DFT results

According to PBEsol, the (11-20) surface of Mg3ZnS4 (space group P-6m2) (10.6 Å film) has a VBM depth below vacuum of 5.62 eV.